Calculated properties

According to r²SCAN+rVV10, polar orthorhombic (Pca21) Hf0.5Zr0.5O2 with La on 12.5% of the cation sites and F on 6.25% of the anion sites (stress-free, one quasi-random Hf14Zr14La4O60F4 cell) has an average volume per cation of 35.27 Å^3 and an average anion off-centering along the polar direction, relative to the fluorite sites of 0.254 angstrom.
At the hybrid DFT (HSE06) level, the In$_\text{Si}$–Ga$_\text{Si}$ center in Si (charge -1, spin 1/2, about C3v symmetry, nucleus: Si with 4 Si at 2.35 to 2.36 Å, 5.78 Å from the atom with the most spin, mean of 3 alike) (remark: the isotropic part lacks core polarization) shows a smallest-magnitude principal value of the ²⁹Si hyperfine tensor of -9.55 MHz, a ²⁹Si hyperfine parameter A$_{2}$ (principal values ordered by magnitude) of -9.87 MHz and a ²⁹Si A-tensor eigenvalue of greatest magnitude of -15.3 MHz.
According to DFT (r2SCAN), Ni on Si's site in zinc-blende SiGe (space group F-43m) (an ordered alloy, net spin 1 μB at charge +1 and 2 μB at charge 0) (remark: the same atoms are lower as another defect; the spin is unsure; such values missed their lab check) has a lattice relaxation energy in charge state +1, starting from the relaxed structure of charge state 0 of 0.03 eV, a HR factor, q = +1, starting at the q = 0 geometry of 2.6, an effective phonon energy ħΩ in charge state +1, along the +1/0 configuration coordinate of 10 meV, a lattice relaxation energy in charge state 0, starting from the relaxed structure of charge state +1 of 0.03 eV, a HR factor, q = 0, starting at the q = +1 geometry of 2.6 and an effective phonon energy ħΩ in charge state 0, along the +1/0 configuration coordinate of 13 meV.
According to detailed balance with unit sticking on rev-vdW-DF2, Al-terminated Al$_{3}$Ti(110) slab carrying adsorbed Al(CH$_{3}$CH(CH$_{2}$)CH$_{3}$)Br$_{2}$ (remark: this method missed its lab check on binding energies) has a lg(k$_{des}$/s⁻¹) at T = 200 °C of -2.7, a lg(k$_{des}$/s⁻¹) at T = 300 °C of 0.9 and a lg(k$_{des}$/s⁻¹) at T = 400 °C of 3.4.